r²SCAN+rVV10 predicts that the band of the rock of CH3 bonded to N (mixed with the antisymmetric N-C stretch of CH3 bonded to N; the 2nd highest in wavenumber of 4 such; 2 modes per cell) at the reacting site before the step O-H* + O-SiMe2(NMe2)* → (O)2SiMe2* + HNMe2 (earlier: SiMe2(NMe2)2 binds at O-H and loses NMe2 as HNMe2) on amorphous SiO2 with a surface OH density of 4.1 nm⁻² (in-plane cell area of 1.5 nm²) (remark: such values missed their lab check in r2SCAN+rVV10; one small patch, and a learned potential made the glass) has a harmonic wavenumber (intensity-weighted mean) of 1170 cm-1 and a harmonic wavenumber with D in place of H of 1033 cm-1. r²SCAN-D4/SMD//B3LYP-D4 with no outer waters gives the aqueous half-reaction [MoOF(OH)3(H2O)]⁻ + H⁺ + e⁻ ⇌ [MoF(OH)4(H2O)]⁻ (remark: the same calculation in ωB97M-V/SMD missed its lab check; the method's mean absolute error on like measurements is 0.26 V) a standard reduction potential vs SHE of -0.85 V.